Computed values

Q: What does r²SCAN+rVV10 with independent particles and G0W0's gap, at 230 nm give for InMgCl<sub>3</sub> (Pm-3m)?
A: The birefringence Δn at 230 nm for a photon energy below the direct gap is 0.000 and the sub-direct-gap refractive index n(230 nm) is 2.33.